transition-state theory on optB88-vdW//r2SCAN+rVV10 gives the reaction O-[C3H9Si]* + ZnEt2 → O-ZnEt* + [C3H9Si]Et (ZnEt2 = diethylzinc) at a full inhibitor layer of (dimethylamino)trimethylsilane (bound by SiMe3(NMe2) + H* → SiC3H9* + C2H7N; 2.5 per nm²) on amorphous HfO2 surface bearing 6.7 OH groups per nm² (supercell area 1.19 nm², p_gas = 10 Pa) (remark: not checked against measurements; one patch of a glass that a learned potential made; with estimated vibrations) a log10 of the net rate per site in s⁻¹ at 150 °C, ignoring competing reactions of -21.3, a log10 of the net rate per site in s⁻¹ at 250 °C, ignoring competing reactions of -17.6 and a log10 of the net rate per site in s⁻¹ at 350 °C, ignoring competing reactions of -15.1.
transition-state theory on rev-vdW-DF2//r2SCAN+rVV10 gives the reaction [C6H6N]* + WOCl4 → Cl* + [C6H6N]WOCl3 at a full inhibitor layer of aniline (bound by aniline → C6H6N* + ½ H2; 4.5 per nm²) on bare TiN(100) slab (supercell area 1.78 nm², p_gas = 10 Pa) (remark: not checked against measurements; from a constrained structure, not a true saddle; in the adsorbed product the ligand only bridges to the surface; other bonds change too; the adsorbed precursor is ionized, so this holds only at about one per cell; the top may be a constrained point on the way into the layer; with estimated vibrations) a log10 of the net rate per site in s⁻¹ at 250 °C, ignoring competing reactions of -13.6, a log10 of the net rate per site in s⁻¹ at 400 °C, ignoring competing reactions of -11.0 and a log10 of the net rate per site in s⁻¹ at 550 °C, ignoring competing reactions of -9.3.